Calculated properties

With r²SCAN+rVV10, we obtain for Fm-3m Rh(100) on Pm-3m BaMoO3(100) an interfacial work of separation of 2.76 J/m², a d_min (film–substrate) of 2.11 Å and a work function difference (Rh minus BaMoO3) of 1.93 eV.